{"compound": "Co2 O4 Zn1", "space_group": "Fd-3m, No. 227", "method": "LAK", "average volume per atom [Å^3/atom]": 9.7}
{"compound": "wolframite InTaO4", "space_group": "P2/c", "method": "DFT (r2SCAN)", "formation enthalpy [eV atom⁻¹]": -2.63}